Computed values

ordered Al0.25In0.75N (Pm-3m, #221) | DFT (PBE) (remark: doubtful: the cell and its end members may not have kept one structure) | ΔE_mix vs. Fm-3m AlN and Fm-3m InN 192.5 meV atom⁻¹
ordered Al0.5In0.5N (P4/mmm, #123) | PBE+D3 (remark: doubtful: the cell and its end members may not have kept one structure) | ΔE_mix vs. Fm-3m AlN and Fm-3m InN 324.8 meV atom⁻¹